First-principles data

RPBE+D4 predicts that Cl diffusion along the coincidence interface of Cu(111) with two sheets of 2H-MoS2 (surface cell ratio 19:12, misorientation 6.6°, ε1 = -0.2% and ε2 = -0.2% in MoS2) (remark: the same calculation in r2SCAN missed its lab check; an idealized interface) has an activation energy for diffusion along [-101] (including any defect formation energy) of 1.40 eV, an activation energy for diffusion along [1-21] (including any defect formation energy) of 1.40 eV, a minimum activation energy over directions, referenced to bulk diffusion of -0.65 eV and an activation energy of the triple product sδD_gb minus that of bulk diffusion (easiest direction) of -2.08 eV.

RPBE predicts that B migration along the hcp Ru (11-21)[1-100] symmetric tilt GB (remark: the same calculation in r2SCAN missed its lab check) has an activation energy for diffusion along [1-100] (including any defect formation energy) of 1.07 eV, an activation energy for diffusion along [11-2-6] (including any defect formation energy) of 1.26 eV, a minimum activation energy over directions, referenced to bulk diffusion of -0.59 eV and an activation energy of the triple product sδD_gb minus that of bulk diffusion (easiest direction) of -0.91 eV.

rev-vdW-DF2 predicts that F diffusion along the coincidence interface of Rh(111) with two sheets of graphene (supercell with 13:16 surface unit cells, rotation angle 13.9°, in-plane strains in graphene of -1.6% and -1.6%) (remark: the same calculation in r2SCAN missed its lab check; an idealized interface) has an activation energy for diffusion along [-101] (including any defect formation energy) of 0.35 eV, an activation energy for diffusion along [1-21] (including any defect formation energy) of 0.35 eV, a minimum activation energy over directions, referenced to bulk diffusion of -2.02 eV and an activation energy of the triple product sδD_gb minus that of bulk diffusion (easiest direction) of -5.08 eV.

RPBE gives diffusive transport of iridium in the bulk of rhodium (remark: the same calculation in r2SCAN missed its lab check) an activation enthalpy of diffusion, including any defect formation enthalpy of 3.79 eV.

PBEsol gives Al diffusion along the coincidence interface of Cu(111) with Ti(0001) (matched at 4:3 surface cells, rotated by 30°, Ti strained by -0.6% and -0.6%) (remark: the same calculation in r2SCAN missed its lab check; an idealized interface) an activation energy for diffusion along [-101] (including any defect formation energy) of 1.57 eV and an activation energy for diffusion along [1-21] (including any defect formation energy) of 1.57 eV.

PBEsol gives diffusive transport of phosphorus in the bulk of iridium (remark: the same calculation in r2SCAN missed its lab check) an activation enthalpy of diffusion, including any defect formation enthalpy of 2.59 eV.

r²SCAN gives B diffusion along the coincidence interface of W(001) with TiN(001) (surface cell ratio 8:9, misorientation 45°, ε1 = -0.2% and ε2 = -0.2% in TiN) (remark: this method missed its lab check; an idealized interface) an activation energy for diffusion along [010] (including any defect formation energy) of 3.23 eV, an activation energy for diffusion along [-100] (including any defect formation energy) of 3.23 eV, a minimum activation energy over directions, referenced to bulk diffusion of 1.53 eV and an activation energy of the triple product sδD_gb minus that of bulk diffusion (easiest direction) of -2.66 eV.

r²SCAN gives S diffusion along the Σ13 (320)[001] symmetric tilt grain boundary in fcc Cu (remark: this method missed its lab check) an activation energy for diffusion along [001] (including any defect formation energy) of 0.85 eV and an activation energy for diffusion along [2-30] (including any defect formation energy) of 1.45 eV.

PBEsol gives Mn diffusion along the coincidence interface of Cu(111) with Al-terminated wurtzite AlN(0001) (surface cell ratio 13:9, misorientation 13.9°, ε1 = -2.2% and ε2 = -2.2% in AlN) (remark: the same calculation in r2SCAN missed its lab check; an idealized interface) an activation energy for diffusion along [-101] (including any defect formation energy) of 2.02 eV, an activation energy for diffusion along [1-21] (including any defect formation energy) of 2.02 eV, a minimum activation energy over directions, referenced to bulk diffusion of -0.01 eV and an activation energy of the triple product sδD_gb minus that of bulk diffusion (easiest direction) of -0.06 eV.

PBEsol predicts that diffusive transport of silicon in the bulk of tungsten (remark: the same calculation in r2SCAN missed its lab check) has an activation enthalpy of diffusion, including any defect formation enthalpy of 4.98 eV.

PBEsol predicts that Ta diffusion along the Mo(110)/β-Si3N4(0001) coincidence interface (surface cell ratio 15:2, misorientation 19.5°, ε1 = 3.6% and ε2 = 1.5% in Si3N4) (remark: the same calculation in r2SCAN missed its lab check; an idealized interface) has an activation energy for diffusion along [-111] (including any defect formation energy) of 4.00 eV, an activation energy for diffusion along [1-12] (including any defect formation energy) of 4.00 eV, a minimum activation energy over directions, referenced to bulk diffusion of -0.30 eV and an activation energy of the triple product sδD_gb minus that of bulk diffusion (easiest direction) of -0.64 eV.

r²SCAN predicts that interfacial diffusion of Mn at the Cu(111)/TaN(0001) coincidence interface with N-terminated WC-type TaN (surface cell ratio 4:3, misorientation 30°, ε1 = -0.6% and ε2 = -0.6% in TaN) (remark: this method missed its lab check; an idealized interface) has an activation energy for diffusion along [-101] (including any defect formation energy) of 1.09 eV, an activation energy for diffusion along [1-21] (including any defect formation energy) of 1.09 eV, a minimum activation energy over directions, referenced to bulk diffusion of -0.79 eV and an activation energy of the triple product sδD_gb minus that of bulk diffusion (easiest direction) of -1.72 eV.

RPBE gives Ti diffusion along the Σ5 (001) twist grain boundary in fcc Al (remark: the same calculation in r2SCAN missed its lab check; may depend on the cell's width) an activation energy for diffusion along [310] (including any defect formation energy) of 1.63 eV, a minimum activation energy over directions, referenced to bulk diffusion of -0.42 eV and an activation energy of the triple product sδD_gb minus that of bulk diffusion (easiest direction) of -0.63 eV.

RPBE predicts that Cl diffusion along the coincidence interface of Rh(111) with TiN(001) (surface cell ratio 16:11, misorientation 4.3°, ε1 = 2.4% and ε2 = -0.8% in TiN) (remark: the same calculation in r2SCAN missed its lab check; an idealized interface) has an activation energy for diffusion along [-101] (including any defect formation energy) of 1.86 eV, an activation energy for diffusion along [1-21] (including any defect formation energy) of 1.86 eV, a minimum activation energy over directions, referenced to bulk diffusion of -0.74 eV and an activation energy of the triple product sδD_gb minus that of bulk diffusion (easiest direction) of -2.37 eV.

PBEsol gives Si diffusion along the Σ7 (321)[-111] symmetric tilt grain boundary in bcc Mo (remark: the same calculation in r2SCAN missed its lab check) an activation energy for diffusion along [-111] (including any defect formation energy) of 1.21 eV, an activation energy for diffusion along [1-45] (including any defect formation energy) of 3.88 eV, a minimum activation energy over directions, referenced to bulk diffusion of -2.86 eV and an activation energy of the triple product sδD_gb minus that of bulk diffusion (easiest direction) of -3.79 eV.

RPBE gives Cu diffusion along the coincidence interface of Ru(0001) with Al-terminated α-Al2O3(0001) (surface cell ratio 3:1, misorientation 30°, ε1 = -1.6% and ε2 = -1.6% in Al2O3) (remark: the same calculation in r2SCAN missed its lab check; an idealized interface; the cell's two interfaces act on each other across the thin layer) an activation energy for diffusion along [2-1-10] (including any defect formation energy) of 3.11 eV and an activation energy for diffusion along [01-10] (including any defect formation energy) of 3.11 eV.